{"compound": "CsHSO4", "space_group": "P21/c", "system": "p-type conduction", "method": "HSE06+SOC", "remark": "The holes are so heavy that they may hop rather than move in bands, which the calculation assumes", "Seebeck coefficient (1e+18 cm⁻³ doping, 300 K) [μV K⁻¹]": 794, "Seebeck coefficient (1e+19 cm⁻³ doping, 300 K) [μV K⁻¹]": 595, "Seebeck coefficient (1e+20 cm⁻³ doping, 300 K) [μV K⁻¹]": 397, "Seebeck coefficient (1e+21 cm⁻³ doping, 300 K) [μV K⁻¹]": 200}
{"compound": "rock-salt SnS", "space_group": "Fm-3m", "system": "holes", "method": "HSE06+SOC", "Seebeck coefficient (1e+18 cm⁻³ doping, 300 K) [μV K⁻¹]": 72, "Seebeck coefficient (1e+19 cm⁻³ doping, 300 K) [μV K⁻¹]": 217, "Seebeck coefficient (1e+20 cm⁻³ doping, 300 K) [μV K⁻¹]": 64, "Seebeck coefficient (1e+21 cm⁻³ doping, 300 K) [μV K⁻¹]": 28}
{"compound": "rutile ZnF2", "system": "electron carriers", "method": "r²SCAN+SOC", "Seebeck coefficient (1e+18 cm⁻³ doping, 300 K) [μV K⁻¹]": -391, "Seebeck coefficient (1e+19 cm⁻³ doping, 300 K) [μV K⁻¹]": -201, "Seebeck coefficient (1e+20 cm⁻³ doping, 300 K) [μV K⁻¹]": -62}
{"compound": "Na3BeAlSi2O8", "space_group": "P21212", "system": "p-type conduction", "method": "r²SCAN+SOC", "Seebeck coefficient (1e+18 cm⁻³ doping, 300 K) [μV K⁻¹]": 806, "Seebeck coefficient (1e+19 cm⁻³ doping, 300 K) [μV K⁻¹]": 607, "Seebeck coefficient (1e+20 cm⁻³ doping, 300 K) [μV K⁻¹]": 408, "Seebeck coefficient (1e+21 cm⁻³ doping, 300 K) [μV K⁻¹]": 205}
{"compound": "LiBa4CuO4(CO3)2", "space_group": "I-42m", "system": "electron carriers", "method": "r²SCAN+SOC", "Seebeck coefficient (1e+18 cm⁻³ doping, 300 K) [μV K⁻¹]": -627, "Seebeck coefficient (1e+19 cm⁻³ doping, 300 K) [μV K⁻¹]": -429, "Seebeck coefficient (1e+20 cm⁻³ doping, 300 K) [μV K⁻¹]": -231, "Seebeck coefficient (1e+21 cm⁻³ doping, 300 K) [μV K⁻¹]": -54}
{"compound": "AgTaO3", "space_group": "R-3c", "system": "electron carriers", "method": "r²SCAN+SOC", "Seebeck coefficient (1e+18 cm⁻³ doping, 300 K) [μV K⁻¹]": -590, "Seebeck coefficient (1e+19 cm⁻³ doping, 300 K) [μV K⁻¹]": -393, "Seebeck coefficient (1e+20 cm⁻³ doping, 300 K) [μV K⁻¹]": -209, "Seebeck coefficient (1e+21 cm⁻³ doping, 300 K) [μV K⁻¹]": -70}
{"compound": "MgAlBO4", "space_group": "Pnma", "system": "electron carriers", "method": "r²SCAN+SOC", "Seebeck coefficient (1e+18 cm⁻³ doping, 300 K) [μV K⁻¹]": -396, "Seebeck coefficient (1e+19 cm⁻³ doping, 300 K) [μV K⁻¹]": -206, "Seebeck coefficient (1e+20 cm⁻³ doping, 300 K) [μV K⁻¹]": -64}
{"compound": "Dy2B4C", "space_group": "Immm", "system": "p-type conduction", "method": "r²SCAN+SOC", "remark": "The undoped crystal's own electrons and holes change the coefficient by 10 μV/K or more up to 10²¹ per cm³ at 300 K, up to 10²¹ at 600 K and up to 10²¹ at 900 K, and the second set's often at heavier doping and lower temperature too. Those values, of which some even have their sign reversed, hang on the overlap, and on giving electrons and holes the same relaxation time. r2SCAN can close a real gap", "Seebeck coefficient (1e+18 cm⁻³ doping, 300 K) [μV K⁻¹]": -4, "Seebeck coefficient (1e+19 cm⁻³ doping, 300 K) [μV K⁻¹]": -4, "Seebeck coefficient (1e+20 cm⁻³ doping, 300 K) [μV K⁻¹]": -4, "Seebeck coefficient (1e+21 cm⁻³ doping, 300 K) [μV K⁻¹]": -5}